Relaxed structures from a DFT study of the etch step *TaF3 + *F → TaF4(g) (the Ta is an adatom, and takes F from the terrace) on Ta(110) with 3.3 F per nm² on its terrace

They can include metastable forms and reference structures, such as a clean host or a free molecule. Learned potentials proposed many of the starting structures, and made any amorphous part.

A slab (F7Ta65), relaxed in r2SCAN+rVV10 with the first 32 atoms held:
72
Lattice="11.4097 0 0 -3.8032 10.7572 0 0 0 22.5" pbc="T T F"
Ta 0.951 1.345 6
Ta 3.803 1.345 6
Ta 6.656 1.345 6
Ta 9.508 1.345 6
Ta 0 4.034 6
Ta 2.852 4.034 6
Ta 5.705 4.034 6
Ta 8.557 4.034 6
Ta -0.951 6.723 6
Ta 1.902 6.723 6
Ta 4.754 6.723 6
Ta 7.606 6.723 6
Ta -1.902 9.412 6
Ta 0.951 9.412 6
Ta 3.803 9.412 6
Ta 6.656 9.412 6
Ta 0 0 8.329
Ta 2.852 0 8.329
Ta 5.705 0 8.329
Ta 8.557 0 8.329
Ta -0.951 2.689 8.329
Ta 1.902 2.689 8.329
Ta 4.754 2.689 8.329
Ta 7.606 2.689 8.329
Ta -1.902 5.379 8.329
Ta 0.951 5.379 8.329
Ta 3.803 5.379 8.329
Ta 6.656 5.379 8.329
Ta -2.852 8.068 8.329
Ta 0 8.068 8.329
Ta 2.852 8.068 8.329
Ta 5.705 8.068 8.329
Ta 0.959 1.332 10.635
Ta 6.656 1.324 10.613
Ta -0.013 4.031 10.639
Ta 2.837 4.026 10.628
Ta 8.554 4.03 10.63
Ta 4.759 6.718 10.606
Ta 3.82 9.411 10.645
Ta 6.699 9.424 10.607
Ta 3.804 1.346 10.669
Ta 9.506 1.342 10.672
Ta 5.701 4.024 10.656
Ta -0.948 6.71 10.664
Ta 1.908 6.733 10.685
Ta 7.61 6.716 10.717
Ta -1.883 9.407 10.653
Ta 0.976 9.405 10.66
Ta 1.856 2.693 12.848
Ta 7.576 2.671 12.76
Ta 3.782 5.329 12.822
Ta 0.169 7.985 12.848
Ta 5.759 8.135 12.781
Ta 0.006 0.008 12.912
Ta 2.761 0.006 12.93
Ta -1.846 5.298 12.919
Ta 0.926 5.309 12.889
Ta 1.987 10.744 12.883
Ta -0.921 2.685 12.961
Ta 4.757 2.681 12.957
Ta -2.833 8.135 12.974
Ta 4.741 10.755 12.967
Ta 6.547 5.299 13.121
Ta 2.922 8.104 13.151
F 4.366 0.876 14.27
F 9.978 0.995 14.317
F -1.035 8.992 14.28
F 8.91 6.627 14.406
Ta 4.894 6.872 14.99
F 6.446 5.576 15.185
F 3.145 7.87 15.223
F 5.355 7.51 16.716

A slab (F7Ta65), relaxed in r2SCAN+rVV10 with the first 32 atoms held:
72
Lattice="11.4097 0 0 -3.8032 10.7572 0 0 0 22.5" pbc="T T F"
Ta 0.951 1.345 6
Ta 3.803 1.345 6
Ta 6.656 1.345 6
Ta 9.508 1.345 6
Ta 0 4.034 6
Ta 2.852 4.034 6
Ta 5.705 4.034 6
Ta 8.557 4.034 6
Ta -0.951 6.723 6
Ta 1.902 6.723 6
Ta 4.754 6.723 6
Ta 7.606 6.723 6
Ta -1.902 9.412 6
Ta 0.951 9.412 6
Ta 3.803 9.412 6
Ta 6.656 9.412 6
Ta 0 0 8.329
Ta 2.852 0 8.329
Ta 5.705 0 8.329
Ta 8.557 0 8.329
Ta -0.951 2.689 8.329
Ta 1.902 2.689 8.329
Ta 4.754 2.689 8.329
Ta 7.606 2.689 8.329
Ta -1.902 5.379 8.329
Ta 0.951 5.379 8.329
Ta 3.803 5.379 8.329
Ta 6.656 5.379 8.329
Ta -2.852 8.068 8.329
Ta 0 8.068 8.329
Ta 2.852 8.068 8.329
Ta 5.705 8.068 8.329
Ta 9.496 1.333 10.621
Ta 3.801 1.357 10.617
Ta -0.041 4.037 10.639
Ta 2.834 4.034 10.629
Ta 5.688 4.019 10.62
Ta 8.527 4.027 10.628
Ta 1.89 6.714 10.603
Ta -1.891 9.426 10.632
Ta 0.965 9.429 10.618
Ta 3.853 9.429 10.591
Ta 6.685 9.409 10.636
Ta 0.948 1.346 10.668
Ta 6.646 1.345 10.666
Ta 4.777 6.712 10.713
Ta 7.613 6.72 10.71
Ta -0.968 6.732 10.758
Ta 2.93 8.132 12.726
Ta 2.881 0.037 12.813
Ta 4.724 2.688 12.831
Ta 1.924 2.712 12.926
Ta 10.38 2.673 12.857
Ta 6.589 5.256 12.934
Ta 0.919 5.365 12.886
Ta -2.78 8.182 12.943
Ta 1.869 10.741 12.946
Ta 4.787 10.725 12.9
Ta 7.65 2.674 12.958
Ta 9.334 5.283 12.981
Ta 5.822 8.134 12.984
Ta 7.542 10.755 12.956
Ta 3.707 5.3 13.08
Ta 0.116 8.24 13.107
F 7.118 0.979 14.29
F 0.471 1.766 14.269
F 6.175 6.658 14.448
F -2.352 6.755 14.449
Ta 1.974 6.825 14.881
F 0.579 5.335 15.06
F 3.575 5.663 15.215
F 0.266 7.906 15.175

A slab (F3Ta64), relaxed in r2SCAN+rVV10 with the first 32 atoms held:
67
Lattice="11.4097 0 0 -3.8032 10.7572 0 0 0 22.5" pbc="T T F"
Ta 0.951 1.345 6
Ta 3.803 1.345 6
Ta 6.656 1.345 6
Ta 9.508 1.345 6
Ta 0 4.034 6
Ta 2.852 4.034 6
Ta 5.705 4.034 6
Ta 8.557 4.034 6
Ta -0.951 6.723 6
Ta 1.902 6.723 6
Ta 4.754 6.723 6
Ta 7.606 6.723 6
Ta -1.902 9.412 6
Ta 0.951 9.412 6
Ta 3.803 9.412 6
Ta 6.656 9.412 6
Ta 0 0 8.329
Ta 2.852 0 8.329
Ta 5.705 0 8.329
Ta 8.557 0 8.329
Ta -0.951 2.689 8.329
Ta 1.902 2.689 8.329
Ta 4.754 2.689 8.329
Ta 7.606 2.689 8.329
Ta -1.902 5.379 8.329
Ta 0.951 5.379 8.329
Ta 3.803 5.379 8.329
Ta 6.656 5.379 8.329
Ta -2.852 8.068 8.329
Ta 0 8.068 8.329
Ta 2.852 8.068 8.329
Ta 5.705 8.068 8.329
Ta 3.798 1.351 10.645
Ta -0.015 4.04 10.635
Ta 2.845 4.042 10.631
Ta 5.715 4.028 10.649
Ta 8.556 4.029 10.645
Ta 1.903 6.723 10.628
Ta 7.613 6.711 10.644
Ta -1.905 9.42 10.64
Ta 0.952 9.412 10.637
Ta 3.826 9.404 10.639
Ta 6.669 9.401 10.636
Ta 0.948 1.35 10.679
Ta 6.66 1.339 10.673
Ta 9.512 1.337 10.655
Ta -0.955 6.728 10.666
Ta 4.764 6.714 10.68
Ta 4.683 2.722 12.839
Ta 2.814 8.094 12.817
Ta 10.422 2.723 12.877
Ta 1.9 2.758 12.937
Ta 3.789 5.339 12.949
Ta 6.704 5.32 12.897
Ta 9.48 5.346 12.905
Ta 0.938 5.404 12.854
Ta -2.819 8.062 12.862
Ta 0.015 8.104 12.89
Ta 5.776 8.079 12.948
Ta -0.879 10.732 12.859
Ta 1.904 10.726 12.939
Ta 4.813 10.688 12.883
Ta 7.574 10.723 12.942
Ta 7.647 2.693 12.951
F 7.132 0.997 14.273
F 0.498 1.661 14.26
F 5.223 6.382 14.27

A slab (F7Ta65), relaxed in r2SCAN+rVV10 with the first 32 atoms held:
72
Lattice="11.4097 0 0 -3.8032 10.7572 0 0 0 22.5" pbc="T T F"
Ta 0.951 1.345 6
Ta 3.803 1.345 6
Ta 6.656 1.345 6
Ta 9.508 1.345 6
Ta 0 4.034 6
Ta 2.852 4.034 6
Ta 5.705 4.034 6
Ta 8.557 4.034 6
Ta -0.951 6.723 6
Ta 1.902 6.723 6
Ta 4.754 6.723 6
Ta 7.606 6.723 6
Ta -1.902 9.412 6
Ta 0.951 9.412 6
Ta 3.803 9.412 6
Ta 6.656 9.412 6
Ta 0 0 8.329
Ta 2.852 0 8.329
Ta 5.705 0 8.329
Ta 8.557 0 8.329
Ta -0.951 2.689 8.329
Ta 1.902 2.689 8.329
Ta 4.754 2.689 8.329
Ta 7.606 2.689 8.329
Ta -1.902 5.379 8.329
Ta 0.951 5.379 8.329
Ta 3.803 5.379 8.329
Ta 6.656 5.379 8.329
Ta -2.852 8.068 8.329
Ta 0 8.068 8.329
Ta 2.852 8.068 8.329
Ta 5.705 8.068 8.329
Ta 0.923 1.347 10.633
Ta 3.8 1.324 10.629
Ta 5.706 4.014 10.618
Ta 8.547 4.054 10.645
Ta 1.914 6.715 10.649
Ta 4.755 6.722 10.645
Ta 7.608 6.764 10.585
Ta 0.958 9.397 10.632
Ta 3.795 9.424 10.648
Ta 6.62 9.438 10.648
Ta 6.656 1.362 10.679
Ta 9.494 1.371 10.663
Ta 0.001 4.044 10.676
Ta 2.879 4.037 10.654
Ta -0.948 6.719 10.669
Ta -1.914 9.41 10.675
Ta 1.978 2.64 12.747
Ta 6.661 5.468 12.785
Ta 1.883 10.699 12.832
Ta 8.557 0.037 12.886
Ta 11.335 0.059 12.897
Ta -0.952 2.715 12.947
Ta 1.017 5.346 12.921
Ta 9.46 5.436 12.943
Ta 0.066 8.02 12.897
Ta 2.85 8.037 12.889
Ta 5.621 8.125 12.884
Ta 8.43 8.094 12.934
Ta -0.949 10.738 12.937
Ta 4.775 2.614 13.018
Ta 7.66 2.781 13.108
Ta 3.838 5.399 13.16
F -0.477 4.528 14.302
F -1.474 7.216 14.268
F -2.425 9.798 14.266
F 4.914 2.798 15.093
F 7.421 3.009 15.248
Ta 6.058 4.484 15.177
F 4.168 5.184 15.272
F 6.881 5.651 16.382

A slab (F7Ta65), relaxed in r2SCAN+rVV10 with the first 32 atoms held:
72
Lattice="11.4097 0 0 -3.8032 10.7572 0 0 0 22.5" pbc="T T F"
Ta 0.951 1.345 6
Ta 3.803 1.345 6
Ta 6.656 1.345 6
Ta 9.508 1.345 6
Ta 0 4.034 6
Ta 2.852 4.034 6
Ta 5.705 4.034 6
Ta 8.557 4.034 6
Ta -0.951 6.723 6
Ta 1.902 6.723 6
Ta 4.754 6.723 6
Ta 7.606 6.723 6
Ta -1.902 9.412 6
Ta 0.951 9.412 6
Ta 3.803 9.412 6
Ta 6.656 9.412 6
Ta 0 0 8.329
Ta 2.852 0 8.329
Ta 5.705 0 8.329
Ta 8.557 0 8.329
Ta -0.951 2.689 8.329
Ta 1.902 2.689 8.329
Ta 4.754 2.689 8.329
Ta 7.606 2.689 8.329
Ta -1.902 5.379 8.329
Ta 0.951 5.379 8.329
Ta 3.803 5.379 8.329
Ta 6.656 5.379 8.329
Ta -2.852 8.068 8.329
Ta 0 8.068 8.329
Ta 2.852 8.068 8.329
Ta 5.705 8.068 8.329
Ta 0.94 1.333 10.622
Ta 9.496 1.342 10.637
Ta 6.646 1.355 10.646
Ta 2.836 4.023 10.618
Ta 1.91 6.728 10.648
Ta 4.784 6.748 10.579
Ta 7.629 6.71 10.639
Ta -1.884 9.387 10.628
Ta 0.954 9.408 10.647
Ta 3.793 1.356 10.654
Ta 0.019 4.043 10.684
Ta 5.694 4.046 10.651
Ta 8.571 4.035 10.677
Ta -0.93 6.708 10.659
Ta 3.791 9.418 10.677
Ta 6.664 9.404 10.669
Ta 5.671 0.046 12.827
Ta 10.484 2.608 12.785
Ta 3.841 5.448 12.772
Ta -0.964 10.749 12.804
Ta 8.489 0.06 12.918
Ta 7.58 2.679 12.945
Ta 6.656 5.408 12.879
Ta -2.797 8.002 12.885
Ta 5.751 7.999 12.926
Ta 0.006 8.067 12.9
Ta -3.762 10.74 12.929
Ta 1.87 2.636 13.021
Ta -1.889 5.383 12.962
Ta 2.828 8.094 12.968
Ta 4.75 2.741 13.116
Ta 0.992 5.478 13.146
F 8.068 4.362 14.3
F 4.425 9.082 14.284
F 7.18 9.059 14.261
F 2.009 2.852 15.09
F 4.516 3.008 15.242
Ta 3.184 4.519 15.166
F 1.31 5.247 15.267
F 3.998 5.692 16.372

A slab (F7Ta65), relaxed in r2SCAN+rVV10 with the first 32 atoms held:
72
Lattice="11.4097 0 0 -3.8032 10.7572 0 0 0 22.5" pbc="T T F"
Ta 0.951 1.345 6
Ta 3.803 1.345 6
Ta 6.656 1.345 6
Ta 9.508 1.345 6
Ta 0 4.034 6
Ta 2.852 4.034 6
Ta 5.705 4.034 6
Ta 8.557 4.034 6
Ta -0.951 6.723 6
Ta 1.902 6.723 6
Ta 4.754 6.723 6
Ta 7.606 6.723 6
Ta -1.902 9.412 6
Ta 0.951 9.412 6
Ta 3.803 9.412 6
Ta 6.656 9.412 6
Ta 0 0 8.329
Ta 2.852 0 8.329
Ta 5.705 0 8.329
Ta 8.557 0 8.329
Ta -0.951 2.689 8.329
Ta 1.902 2.689 8.329
Ta 4.754 2.689 8.329
Ta 7.606 2.689 8.329
Ta -1.902 5.379 8.329
Ta 0.951 5.379 8.329
Ta 3.803 5.379 8.329
Ta 6.656 5.379 8.329
Ta -2.852 8.068 8.329
Ta 0 8.068 8.329
Ta 2.852 8.068 8.329
Ta 5.705 8.068 8.329
Ta 0.934 1.337 10.636
Ta 9.497 1.332 10.633
Ta 2.84 4.018 10.62
Ta -0.944 6.719 10.643
Ta 1.91 6.73 10.636
Ta 4.779 6.745 10.581
Ta 7.626 6.715 10.636
Ta 0.945 9.443 10.636
Ta 6.645 9.414 10.626
Ta 3.79 1.364 10.666
Ta 6.634 1.361 10.655
Ta 0.024 4.032 10.712
Ta 5.708 4.035 10.669
Ta 8.566 4.025 10.656
Ta -1.896 9.41 10.671
Ta 3.779 9.421 10.667
Ta 3.843 5.429 12.805
Ta 5.744 8.045 12.82
Ta 0.024 8.053 12.785
Ta 2.857 0.015 12.929
Ta 5.649 0.047 12.903
Ta 10.5 2.568 12.851
Ta 7.577 2.704 12.91
Ta 6.674 5.424 12.871
Ta 9.47 5.408 12.904
Ta 7.544 10.739 12.894
Ta 4.764 10.751 12.932
Ta 1.869 2.669 12.963
Ta 2.8 8.067 12.955
Ta 8.526 8.05 12.955
Ta 4.78 2.708 13.155
Ta 1.053 5.473 13.152
F 9.202 3.644 14.235
F -2.374 9.762 14.288
F 3.292 9.765 14.279
F 1.971 2.793 15.073
Ta 3.142 4.451 15.179
F 1.252 5.194 15.246
F 4.48 2.955 15.279
F 3.906 5.625 16.415
